DFT results

formula & case & functional & remark & Gibbs energy barrier at 25 °C (largest rise from the reactants or any minimum reached first) [kJ/mol] & log10 of the Eyring rate per bond in s⁻¹ (25 °C, 1 mol/L of etchant) & log10 of the second-order Eyring rate constant per bond in L mol⁻¹ s⁻¹ (25 °C, dilute limit) \\
\hline
the aqueous cleavage of the Si-O bond of SiF3-OB(OH)3⁻ (a cluster model of borosilicate glass) by H3PO4 & 3 further explicit waters, etchant at 1 mol/L, associative path & ωB97M-V/SMD//B3LYP-D4 & this method missed its lab check & 27.1 & 8.1 & 8.3 \\